DFT results

BiSbWO6 (Cm) was studied in LDA (remark: doubtful: it includes the strain energy of another functional's geometry), where its E_mix (ref. Bi2WO6 and Sb2WO6, both C2/m) equals -5.000 meV atom⁻¹.
Within r2SCAN, a Zn-for-Ga substitution in K2LiGaAs2 (#64) (1 in 4) is found to have a length of lattice vector a of 12.40 angstrom, a unit cell dimension b of 15.41 angstrom, a c-axis lattice parameter of 6.201 angstrom, an average distance from the dopant site to its 4 nearest neighbors of 2.588 angstrom and a lattice volume change on a per-atom basis of -0.217 %.